Simulation summary

| compound | space group | functional | theoretical width of the largest electronic gap close to E$_{F}$ [eV] | theoretical gap between the highest occupied and lowest unoccupied levels [eV] |
|---|---|---|---|---|
| In5Al3Sb8 | Amm2 | r2SCAN+D3(BJ) | 0.676 | 0.676 |